First-principles data

HSE03 predicts that Ba2Au2Zn (C2/m) (+1.6% (001) biaxial strain) has a near-Fermi-level density of states (DOS, window half-width ≈ 0.2 eV) of 0.610 states/eV per atom.
r²SCAN predicts that SrHOBr (P63mc) has a B0 of 37 GPa.